compound; symmetry; functional; E_f [eV atom⁻¹]
CaFe2PAs; I4mm; SevenNet-l3i5 (machine-learned potential); -0.7